DFT results

ordered Zr2Ga0.5Al0.5 in #124, neutral Ga monovacancy (V(Ga)), 24-atom cell / r2SCAN / mean radial shift ⟨Δr⟩ of the defect's first neighbours (negative if inward) 0.003 Å / largest atomic shift in the host crystal 0.055 Å
GaIn5Y6 in #12, neutral Y monovacancy (V(Y)) (next to 2 Ga, 6 In and 6 Y), 36-atom cell / r2SCAN / mean radial shift ⟨Δr⟩ of the defect's first neighbours (negative if inward) -0.070 Å / largest atomic shift in the host crystal 0.253 Å
WTa8 in #139, neutral Ta monovacancy (V(Ta)) (14-fold site), 27-atom cell / r2SCAN / mean radial shift ⟨Δr⟩ of the defect's first neighbours (negative if inward) -0.026 Å / largest atomic shift in the host crystal 0.138 Å
ordered Cs0.25Rb0.25K0.5Cl in #10, neutral K monovacancy (V(K)) (site 2 of 2), 32-atom cell / r2SCAN / mean radial shift ⟨Δr⟩ of the defect's first neighbours (negative if inward) 0.170 Å / largest atomic shift in the host crystal 0.189 Å
CuSr2LiO4 in #123, neutral Cu-on-Li antisite defect (Cu(Li)), 32-atom cell / r2SCAN / mean radial shift ⟨Δr⟩ of the defect's first neighbours (negative if inward) -0.096 Å / largest atomic shift in the host crystal 0.096 Å
TlPt5As in #123, neutral Pt monovacancy (V(Pt)) (12-fold site), 28-atom cell / r2SCAN / mean radial shift ⟨Δr⟩ of the defect's first neighbours (negative if inward) -0.038 Å / largest atomic shift in the host crystal 0.157 Å
ordered In1.5Ga1.5N2As in #156, neutral In monovacancy (V(In)) (site 2 of 3), 36-atom cell / r2SCAN / mean radial shift ⟨Δr⟩ of the defect's first neighbours (negative if inward) 0.450 Å / largest atomic shift in the host crystal 2.208 Å
Ti2NbC3 in #164, neutral C monovacancy (V(C)) (next to 3 Nb and 3 Ti), 24-atom cell / r2SCAN / mean radial shift ⟨Δr⟩ of the defect's first neighbours (negative if inward) 0.074 Å / largest atomic shift in the host crystal 0.083 Å
WNbSiC3 in #156, neutral Si-on-W antisite defect (Si(W)), 24-atom cell / r2SCAN / mean radial shift ⟨Δr⟩ of the defect's first neighbours (negative if inward) -0.224 Å / largest atomic shift in the host crystal 0.280 Å
CaZnSn in F-43m, neutral Sn vacancy, 24-atom cell / r2SCAN / mean radial shift ⟨Δr⟩ of the defect's first neighbours (negative if inward) 0.070 Å / largest atomic shift in the host crystal 0.070 Å
ordered Cd0.75Zn0.25S in #38, neutral Zn-on-Cd antisite defect (Zn(Cd)) (site 1 of 2), 32-atom cell / HSE06 / mean radial shift ⟨Δr⟩ of the defect's first neighbours (negative if inward) -0.148 Å / largest atomic shift in the host crystal 0.155 Å
ordered PtS0.2Se1.6Te0.2 in #156, neutral Pt monovacancy (V(Pt)) (site 1 of 5), 45-atom cell / r2SCAN+D3(BJ) / mean radial shift ⟨Δr⟩ of the defect's first neighbours (negative if inward) 0.067 Å / largest atomic shift in the host crystal 0.275 Å